Computed values

When magnesium at an interstitial site in zinc-blende gallium(III) antimonide (F4̄3m) is calculated with DD-RSH-CAM, the closest magnesium–gallium distance, charge state 0 is 2.80 Å.